Computed values

At the r2SCAN meta-GGA level, NbGe6 (P6/mmm) shows an E_f of 0.29 eV/atom.
According to r²SCAN+rVV10, Sn2(PO4)F (P-1) (no spin) has an E_f of -2.11 eV/atom.
At the r²SCAN+rVV10 level, Ca2ZrS4 (Pnma) shows an E_f of -2.15 eV/atom.
At the r2SCAN meta-GGA level, Be4HgZnP4 (P-4m2) shows an E_f of -0.20 eV/atom.
According to r2SCAN meta-GGA, NaCoAs (P4/nmm) has an E_f of -0.33 eV/atom.
At the r²SCAN+U level, Ga3TiO6 (C2/m) shows an E_f of -2.42 eV/atom.
According to r2SCAN meta-GGA, TiTaN3 (Ibca) has an E_f of -1.42 eV/atom.
According to r²SCAN+rVV10, FeTiAsSe2 (P63/mmc) has an E_f of -0.52 eV/atom.
According to r2SCAN meta-GGA, K3OsNb2O9 (P4/mmm) has an E_f of -2.33 eV/atom.
At the r2SCAN meta-GGA level, zinc-blende CrTe shows an E_f of -0.21 eV/atom.
At the r2SCAN meta-GGA level, PtAu2MoO6 (C2/c) shows an E_f of -0.89 eV/atom.
According to r2SCAN meta-GGA, Ba3YN3 (P21/m) has an E_f of -0.86 eV/atom.